Compound, Symmetry, System, Method, Computed band gap [eV]
GaCo2Sc3, P4/mmm, in the ferromagnetic phase, BEEF-vdW, 0.00
AgSi2AsP2, Cc, -, HSE06, 1.01